Calculations on gaseous TiF3(NH3) (name: amminetrifluorotitanium) with ωB97X-D3(BJ) yield a widest F–Ti–N angle of 100 degrees.